compound	symmetry	method	N(E) within ~0.2 eV of E_F [states/eV per atom]
monoclinic ScNbSe4	P2/m	PBE+D3(BJ)	0.214
tetragonal Ni2B	I4/mcm	r2SCAN	0.579